Calculated properties

Formula; Space group; System; Theory; E_rel (reference: P4mm ordering, 17% unlike pairs) [meV atom⁻¹]
tetragonal ZrNbCN; No. 123; P4/mmm site ordering, fraction of unlike pairs = 33%; PET-OMAD-S (machine-learned potential); -14.74